Computed values

When a kink in the [1-11]-oriented step on the (110) surface of Ta in Im-3m (unreconstructed, from the vicinal (17 14 -5) and (15 10 -3) surfaces with kinks 12.3 and 10.4 Å apart and terraces 9.6 and 9.1 Å wide, mean of its two sorts of kink) is calculated with DFT (PBEsol) (remark: the same calculation in r2SCAN+rVV10 missed its lab check; not converged with the slab's thickness or the k-mesh), the kink creation energy is 142 meV, the estimated mean separation of thermally excited kinks (25 °C, independent-kink approximation) is 35 nm, the estimated mean separation of thermally excited kinks (200 °C, independent-kink approximation) is 4.9 nm and the estimated mean separation of thermally excited kinks (400 °C, independent-kink approximation) is 1.9 nm.
We ran DFT (PBEsol) on a kink in the alternating A- and B-type close-packed steps on the (0001) surface of Co in P63/mmc (unreconstructed, from the vicinal (-1 3 -2 18) surface with kinks 6.1 Å apart and terraces 7.7 Å wide, mean of the A and B steps) (remark: the same calculation in r2SCAN+rVV10 missed its lab check) and found that its kink creation energy is 219 meV, its estimated mean separation of thermally excited kinks (25 °C, independent-kink approximation) is 610 nm, its estimated mean separation of thermally excited kinks (200 °C, independent-kink approximation) is 26 nm and its estimated mean separation of thermally excited kinks (400 °C, independent-kink approximation) is 5.6 nm.